Crystal, Space group, Functional, Remark, Result
La3Mg7Ga4, C2/m, r2SCAN meta-GGA, the crystal is unstable, −ΔE for reaction with Mg(s) 0.07 eV per Mg atom
Fm-3m MgO(100) with a Pnma Ca2Si(100) overlayer, -, r2SCAN+rVV10, -, work of separation 0.512 J m-2; shortest interatomic distance across the interface 2.37 angstrom; interface dipole 0.526 eV
P21/c Mg3P2O8(011) on P4mm BaTiO3(210), -, r2SCAN+rVV10, -, work of separation 0.908 J m-2; shortest interatomic distance across the interface 1.93 angstrom; interface dipole 1.57 eV
R-3m Bi2Te2S(0001) on Fd-3m Si(111), -, r2SCAN+rVV10, -, shortest interatomic distance across the interface 2.59 angstrom
Li(110) on Mo2C(110) (ζ-Fe2N structure), -, r2SCAN+rVV10, -, work of separation 2.40 J m-2; Wad (capped at 2γ_metal) 1.10 J m-2; Young–Dupré contact angle 0 deg; interfacial separation 1.51 angstrom
ordered In0.25Al0.75P, "P-43m, No. 215", HSE06 hybrid DFT, -, calculated direct band gap 2.40 eV; calculated Eg^SOC 2.35 eV
Fd-3m Mg2GeO4(111) with a P4/mmm NbIr(101) overlayer, -, r2SCAN+rVV10, this method failed a lab check: work of separation, work of separation 3.16 J m-2
TaC(100) contact to ML GaTe, -, r2SCAN+rVV10 with HSE06 band edges, "this method failed a lab check: a barrier's change between two contacts, against spectra", φBn 0.324 eV; φBp 1.80 eV